Computed values

Crystal  Space group  Theory  Result
barium diselenide  C2/c  r2SCAN+rVV10  electrons per atom (filled shells, Ba 5p) 6.0; band centre from the valence band top (filled shells, Ba 5p) -12.36 eV; electrons per atom (filled shells, Se 4p) 4.8; band centre from the valence band top (filled shells, Se 4p) -2.00 eV
ordered Ni<sub>3</sub>As<sub>0.5</sub>P<sub>0.5</sub>  Amm2  DFT-r2SCAN  electrons per atom (filled shells, P 3p) 3.8; band centre from the Fermi level (filled shells, P 3p) -5.96 eV
Sc<sub>6</sub>RuBi<sub>2</sub>  P-62m  DFT-r2SCAN  electrons per atom (filled shells, Bi 6p) 4.0; band centre from the Fermi level (filled shells, Bi 6p) -3.21 eV
TaON  C2/m  DFT-r2SCAN  electrons per atom (filled shells, Ta 5d) 2.4; band centre from the valence band top (filled shells, Ta 5d) -3.83 eV; electrons per atom (filled shells, O 2p) 4.9; band centre from the valence band top (filled shells, O 2p) -3.37 eV; electrons per atom (filled shells, N 2p) 4.2; band centre from the valence band top (filled shells, N 2p) -2.32 eV
Na3In3RuO8  R-3m  DFT-r2SCAN  electrons per atom (filled shells, In 5s) 0.6; band centre from the valence band top (filled shells, In 5s) -6.20 eV; electrons per atom (filled shells, In 5p) 0.7; band centre from the valence band top (filled shells, In 5p) -4.73 eV; electrons per atom (filled shells, Ru 4d) 5.9; band centre from the valence band top (filled shells, Ru 4d) -3.66 eV
La<sub>6</sub>Cu<sub>5</sub>Au  Immm  DFT-r2SCAN  electrons per atom (filled shells, Au 5d) 9.5; band centre from the Fermi level (filled shells, Au 5d) -5.03 eV
BaAg<sub>2</sub>TeSe<sub>4</sub>  I222  r2SCAN+rVV10  electrons per atom (filled shells, Ag 4d) 9.8; band centre from the Fermi level (filled shells, Ag 4d) -4.48 eV; electrons per atom (filled shells, Ba 5p) 6.0; band centre from the Fermi level (filled shells, Ba 5p) -13.77 eV; electrons per atom (filled shells, Te 5s) 2.0; band centre from the Fermi level (filled shells, Te 5s) -12.54 eV
Re<sub>2</sub>O<sub>4</sub>Cl<sub>5</sub>  P1  r2SCAN+rVV10  electrons per atom (filled shells, Re 5d) 4.2; band centre from the valence band top (filled shells, Re 5d) -5.52 eV; electrons per atom (filled shells, O 2p) 4.5; band centre from the valence band top (filled shells, O 2p) -4.29 eV; electrons per atom (filled shells, Cl 3p) 5.3; band centre from the valence band top (filled shells, Cl 3p) -2.68 eV